{"formula": "MgHg₂Zn₂Te₅", "sg": "R3m", "xc": "DFT-HSE06", "theoretical maximum gap around the Fermi energy [eV]": 1.050, "theoretical occupied-unoccupied gap [eV]": 1.050}
{"formula": "Hf5TiN5", "sg": "C2/m", "case": "(100) surface, 14.1 Å film", "xc": "HSEsol", "E_vac − EF [eV]": 3.3}
{"formula": "Cd7HgS2Se6", "sg": "P3m1", "xc": "DFT-HSE06", "theoretical maximum gap around the Fermi energy [eV]": 1.469, "theoretical occupied-unoccupied gap [eV]": 1.469}
{"formula": "ZrRhCuSi₂", "sg": "I4̄m2", "case": "neutral Zr_{Rh} defect, 25-atom supercell, elemental reference states", "xc": "DFT-PBEsol", "E_form [eV]": 2.3}